{"formula": "Ta3CrAl2C2", "sg": "P3m1", "xc": "optB88-vdW", "density of states within about 0.4 eV of the Fermi energy [states/eV per atom]": 0.474}
{"formula": "Sn2Si5C", "sg": "Pm", "case": "Sn(Si)^0 defect (site 4 of 5), calculated in a cell of 32 atoms", "xc": "MVS", "density of states within about 0.4 eV of the Fermi energy [states/eV per atom]": 0.191}
{"formula": "Ag2Cu3Al2", "sg": "P3m1", "case": "In(Al) defect (site 3 of 4), 25% In substitution", "xc": "vdW-DF3-opt2", "density of states within about 0.4 eV of the Fermi energy [states/eV per atom]": 0.250}
{"formula": "ordered TaW0.5Mo0.5", "sg": "Fm-3m", "case": "W(Ta)^0 defect, calculated in a cell of 32 atoms", "xc": "r2SCAN", "density of states within about 0.4 eV of the Fermi energy [states/eV per atom]": 0.692}
{"formula": "Sc3CoAu2", "sg": "P4/mmm", "xc": "N12", "density of states within about 0.4 eV of the Fermi energy [states/eV per atom]": 0.826, "spin polarisation near the Fermi level [%]": 1.66, "max. atomic spin moment ms [μ_B]": 0.592}
{"formula": "half-Heusler MgCuSb", "case": "Sb(i)^0 defect, calculated in a cell of 24 atoms", "xc": "r2SCAN", "remark": "doubtful: a label or description may not fit the structure that was computed", "density of states within about 0.4 eV of the Fermi energy [states/eV per atom]": 0.222}
{"formula": "Sc6As2PSb2Bi", "sg": "C2/m", "xc": "LDA (VWN)", "density of states within about 0.4 eV of the Fermi energy [states/eV per atom]": 0.267}
{"formula": "NbCoNiAl", "sg": "F-43m", "case": "V(Ni)^0 defect, calculated in a cell of 32 atoms", "xc": "r2SCAN", "density of states within about 0.4 eV of the Fermi energy [states/eV per atom]": 0.606, "spin polarisation near the Fermi level [%]": -36.36, "net spin magnetic moment per cell [μ_B]": 13.68, "max. atomic spin moment ms [μ_B]": 1.561}
{"formula": "Nb5Ru3", "sg": "P4/mmm", "case": "V(Ru)^0 defect (site 2 of 2), calculated in a cell of 32 atoms", "xc": "HSE06", "density of states within about 0.4 eV of the Fermi energy [states/eV per atom]": 0.695}
{"formula": "Zr8IrPt15Ag8", "sg": "I-4m2", "xc": "HSEsol", "density of states within about 0.4 eV of the Fermi energy [states/eV per atom]": 0.308}
{"formula": "D019 Mn3Ga", "case": "W(Ga) defect, substituted fraction x = 1/6", "xc": "r2SCAN", "remark": "not the ground state; doubtful", "density of states within about 0.4 eV of the Fermi energy [states/eV per atom]": 0.726, "spin polarisation near the Fermi level [%]": -39.95, "net spin magnetic moment per cell [μ_B]": 62.2, "max. atomic spin moment ms [μ_B]": 3.687}
{"formula": "ordered Pb4Se2.5S0.5", "sg": "C2/m", "xc": "HSE06", "density of states within about 0.4 eV of the Fermi energy [states/eV per atom]": 0.325, "ΔH_mix relative to Pb4S3 (R-3m) and Pb4Se3 (R-3m) [meV atom⁻¹]": 0.107}
{"formula": "Hf2NbSnS8", "sg": "P2/m", "case": "As(S) defect (next to 1 Hf and 2 Sn), substituted fraction x = 1/16", "xc": "r2SCAN+SOC", "density of states within about 0.4 eV of the Fermi energy [states/eV per atom]": 0.202}
{"formula": "Ir3RhSi4", "sg": "Pm", "case": "Ir(i)^0 defect, calculated in a cell of 32 atoms", "xc": "PBEsol", "remark": "doubtful: a label or description may not fit the structure that was computed", "density of states within about 0.4 eV of the Fermi energy [states/eV per atom]": 0.333}
{"formula": "ordered ZrIn0.5Al0.5", "sg": "I-4m2", "case": "Cd(In) defect, 20% Cd substitution", "xc": "HSE06", "density of states within about 0.4 eV of the Fermi energy [states/eV per atom]": 0.492}
{"formula": "Pd4Ni4Ge5Si3", "sg": "Pm", "xc": "HSE06", "density of states within about 0.4 eV of the Fermi energy [states/eV per atom]": 0.233}
{"formula": "CuInSn", "sg": "F-43m", "xc": "LAK", "density of states within about 0.4 eV of the Fermi energy [states/eV per atom]": 0.343}
{"formula": "Mg2RuGa", "sg": "P63/mmc", "case": "Ag(Ru) defect, substituted fraction x = 1/8", "xc": "r2SCAN", "density of states within about 0.4 eV of the Fermi energy [states/eV per atom]": 0.522}
{"formula": "ZrTiMoCu", "sg": "F-43m", "xc": "BEEF-vdW", "density of states within about 0.4 eV of the Fermi energy [states/eV per atom]": 0.793}
{"formula": "Ti13Mo13Si2C24", "sg": "P1", "case": "middle impurity pair", "xc": "r2SCAN", "density of states within about 0.4 eV of the Fermi energy [states/eV per atom]": 0.124, "pair association energy (negative favors association) [eV]": -0.490}
{"formula": "Co3Cu4", "sg": "R-3m", "case": "Ni(Cu) defect (next to 6 Co and 6 Cu), 25% Ni substitution", "xc": "r2SCAN+rVV10", "density of states within about 0.4 eV of the Fermi energy [states/eV per atom]": 0.726, "spin polarisation near the Fermi level [%]": -61.95, "net spin magnetic moment per cell [μ_B]": 6.137, "max. atomic spin moment ms [μ_B]": 1.948}
{"formula": "Hf4C2SiGe", "sg": "P-6m2", "xc": "WC", "density of states within about 0.4 eV of the Fermi energy [states/eV per atom]": 0.349}
{"formula": "HfTaSe", "sg": "P4/nmm", "case": "W(Ta) defect, substituted fraction x = 1/8", "xc": "HSEsol", "density of states within about 0.4 eV of the Fermi energy [states/eV per atom]": 0.397}
{"formula": "Au6Sn2BiSb3", "sg": "Amm2", "xc": "PBEsol", "density of states within about 0.4 eV of the Fermi energy [states/eV per atom]": 0.424, "Voigt–Reuss–Hill shear modulus [GPa]": 20.17, "Young's modulus (Voigt–Reuss–Hill average) [GPa]": 56.29, "Γ-point frequency of the computational cell's topmost phonon branch [1/cm]": 142.4, "ΔH_mix relative to Au3SnSb2 (I4/mmm) and Au3SnBi2 (I4/mmm) [meV atom⁻¹]": 3.318, "Poisson's ratio (Hill)": 0.395}